Compound & Symmetry & Case & Functional & Δμ$_{tot}$ [Bohr magnetons] \\
\hline
Ni$_2$BiBP$_2$O$_{10}$ & #11 & $\mathrm{v_{O}}^{0}$ defect, site 4f at 0.43 0.05 0.18, O-rich & r2SCAN+U & 0.0 \\